Simulation summary

Within PET-MAD-S 1.6 (machine-learned potential), Cs2LiOCl (P4/mmm) is found to have a G_VRH of 12.97 GPa, an E_Hill of 33.36 GPa, an elastic stiffness coefficient c11 of 53.53 GPa, an elastic stiffness coefficient c12 of 13.10 GPa, an elastic stiffness coefficient c13 of 5.57 GPa and an elastic stiffness coefficient c33 of 80.27 GPa.